First-principles data

transition-state theory on r2SCAN+rVV10 (no better than guessing on published processes) run on clean Cu(111) surface versus an a-SiO2 surface with 4.1 OH groups per nm², initial uptake of MoCl5 after the inhibitor butylphosphonic acid (100 Pa; a layer with a one-molecule gap in each cell wherever it stays), P_prec = 10 Pa (remark: this method missed its lab check on sticking probabilities; first steps on ideal surfaces, not a film's selectivity; one patch of a glass that a learned potential made; the slab has a lower form; this approach missed its lab check on selectivity; uptake on Cu(111) is rough) finished: log10 of the Cu(111)/SiO2 uptake rate ratio at 250 °C = -3.2